Computed values

Task: estimate the B3PW91 result for Y6WS12 (R-3).
Answer: theoretical minimum direct band gap 1.797 eV

Task: estimate the GGA-PBEsol result for MnSi2 (P4/mmm).
Answer: elastic stiffness coefficient c13 110.8 GPa, elastic stiffness coefficient c33 373.8 GPa, elastic stiffness coefficient c44 110.7 GPa, polycrystalline Poisson's ratio ν (Hill average) 0.258, v_L (polycrystal) 8.123 km s⁻¹ and polycrystalline transverse sound velocity 4.641 km s⁻¹

Q: What does MS1 give for YbOCl (R-3m) (-1% uniaxial strain along [11-20]) (remark: 4f levels left out)?
A: The hole effective mass (harmonic mean over directions) is 2.209 m₀.

Task: estimate the GGA-PBEsol result for SrCu2O3 (Cmmm, #65).
Answer: density of states within about 0.2 eV of the Fermi energy 0.319 states/eV per atom

Task: estimate the rVV10 result for C6Cl4F8N2O6 (P-1).
Answer: cell volume per atom 14 Å3/atom

Task: estimate the GGA-PBEsol result for ZrMnGe (P-62m, #189) (ferromagnetic alignment).
Answer: magnetic moment per atom 0.8 Bohr magnetons per atom

Task: estimate the GGA-PBEsol result for Li2MnTeO6 (R3, #146) (ferromagnetic alignment).
Answer: length of lattice vector a 4.995 Å, c-axis length 13.08 Å, ρ_calc 5.152 g/cm3 and average nearest-neighbour interatomic distance 1.906 Å

Q: What does r²SCAN+D4 give for ZnAs2Te (R3m) (+1% biaxial strain in the (0001) plane)?
A: The cell volume per atom is 25 Å3/atom.

Task: estimate the r²SCAN result for Nb2TaAl (P4/mmm, #123).
Answer: ρ_calc 9.394 g/cm3, average nearest-neighbour interatomic distance 2.825 Å, length of lattice vector a 3.395 Å, c-axis length 6.037 Å and mean distance between the niobium site and the 14 closest atoms 3.022 Å

Task: estimate the PET-OMat-S (machine-learned potential) result for Ni6Al5Ge (Cmmm, #65).
Answer: lowest ω_opt(Γ) (< 0 if imaginary) 86.02 1/cm

Q: What does r²SCAN give for Cd2MgZn3S6 (Pm)?
A: The cell volume per atom is 22 Å3/atom.

Task: estimate the vdW-DF-C09 result for Ge3SeTe2 (P3m1, #156).
Answer: elastic stiffness coefficient c33 67.68 GPa, elastic stiffness coefficient c44 42.96 GPa, polycrystalline Poisson's ratio ν (Hill average) 0.232, v_L (polycrystal) 4.130 km s⁻¹, polycrystalline transverse sound velocity 2.440 km s⁻¹ and Debye temperature from elastic constants 271.9 K

Task: estimate the LDA result for B2 IrAl ((111) in-plane biaxial strain of +0.75%) (remark: doubtful).
Answer: density of states within about 0.2 eV of the Fermi energy 0.311 states/eV per atom and average electron speed at the Fermi level 4.164 10⁵ m/s

Task: estimate the MS-PBEl result for Nb2Ni5Pd5 (Pmmm) (remark: doubtful: it includes the strain energy of another functional's geometry).
Answer: heat of formation -0.2 eV atom⁻¹

Q: What does r²SCAN give for Nb3TaO8 (Pmmm, #47)?
A: The ρ_calc is 6.901 g/cm3, the average nearest-neighbour interatomic distance is 2.006 Å, the length of lattice vector a is 2.892 Å, the lattice parameter b is 6.986 Å, the c-axis length is 6.999 Å and the mean distance between the tantalum site and the 6 closest atoms is 2.033 Å.

Q: What does HSE06+BSE give for Zn2Cd2SSe2Te (Amm2, #38)?
A: The median photon energy hν for optical transitions is 4.517 eV.